With LDA, we obtain for Ag2K2GeS4(001) surface (space group Fddd) (t_film = 5.2 Å) a theoretical bandgap of 2.3 eV.